With GGA-PBEsol, we obtain for Sn replacing Bi (Sn_Bi) in cubic antiperovskite Ca3NBi (14.3% Sn doping) a lattice constant a of 4.850 Å, a mean distance from the doped site to its 12 nearest neighbours of 3.400 Å and a change in volume per atom of -0.183 %.
With GGA-PBEsol, we obtain for Mg replacing Si (Mg_Si) (site 1 of 7) in GeSi7 [R3m, rhombohedral] (1 out of 28) a lattice constant a of 3.859 Å, a lattice constant c of 38.40 Å, a mean distance from the doped site to its 4 nearest neighbours of 2.559 Å and a change in volume per atom of 1.378 %.
Calculations on P replacing Se (P_Se) (site 3 of 4) in HfZrTi2Se8 [P2/m, monoclinic] (1 out of 16) with PBE+D3(BJ) yield a lattice constant a of 6.226 Å, a lattice constant b of 3.593 Å, a lattice constant c of 11.79 Å, a mean distance from the doped site to its 3 nearest neighbours of 2.548 Å and a change in volume per atom of -1.629 %.
With PBE+D3(BJ), we obtain for vanadium replacing Mo in WMoSe3Te [P3m1, trigonal] (1 out of 4) a lattice constant a of 3.344 Å, a lattice constant c of 12.81 Å, a mean distance from the doped site to its 6 nearest neighbours of 2.489 Å and a change in volume per atom of -0.780 %.
Calculations on Cl replacing O (Cl_O) (next to 3 Sn) in ZrSnO4 [P-3m1, trigonal] (1 out of 16) with PBE+D3(BJ) yield a lattice constant a of 3.294 Å and a mean distance from the doped site to its 3 nearest neighbours of 2.689 Å.
With r2SCAN meta-GGA, we obtain for a nanosheet of molybdenum disulphide (MoS2) a lattice constant a of 3.183 Å and a height between the outermost atoms of 3.106 Å.
Calculations on HfZrW4 [F-43m, cubic] with GGA-PBE yield a lattice constant a of 7.635 Å.
With GGA-PBE, we obtain for Ca2Si3C [R32] a lattice constant a of 8.369 Å and a lattice constant c of 10.68 Å.